Computed values

Tl2ScInBr6 [R-3] was studied in r²SCAN+rVV10, where its hole mass (in the ab plane) equals 1.4 m_e and its hole mass (along c) equals 2.3 m_e.
Within r2SCAN, PbCrO4 [Pnma] is found to have a hole mass (along a) of 0.96 m_e, a hole mass (along b) of 8.3 m_e and a hole mass (along c) of 9.8 m_e.
Ag4CoF7 [P-1] was studied in r²SCAN+U, where its hole mass (at 5° from a) equals 2.7 m_e, its hole mass (at 12° from b) equals 8.2 m_e and its hole mass (at 12° from the normal to the ab plane) equals 9.9 m_e.
Within r2SCAN, α-MgAgSb is found to have a hole mass (in the ab plane) of 0.28 m_e and a hole mass (along c) of 0.24 m_e.
Within r²SCAN+U, YCoF5 [C2/c] is found to have a hole mass (at 3° from a) of 23 m_e and a hole mass (along b) of 41 m_e.
Within r²SCAN+rVV10, Tl3P11 [Cm] is found to have a hole mass (at 3° from a) of 0.47 m_e, a hole mass (at 3° from the normal to the ab plane) of 1.1 m_e and a hole mass (along b) of 1.6 m_e.
Within r2SCAN, Na2ScReO6 [R-3] is found to have a hole mass (in the ab plane) of 4.6 m_e and a hole mass (along c) of 4.5 m_e.
Within r2SCAN, Na2TlNpS4 [P2/m] is found to have a hole mass (at 4° from c) of 0.48 m_e, a hole mass (along b) of 2.1 m_e and a hole mass (at 4° from the normal to the bc plane) of 4.4 m_e.